DFT results

rev-vdW-DF2 gives an adsorbed H atom on the Si-terminated Mo₃Si(110) surface precovered with 14.8 F atoms/nm² (1.35 nm² cell) (remark: this method missed its lab check on clean surfaces; the surface itself rearranges; the layer rearranges into a lower form than its reference; may include a further rebuilding of the surface) a formation energy (against H2(g)) of -0.25 eV and a change in adsorption energy from the clean surface (positive if weaker) of -0.16 eV.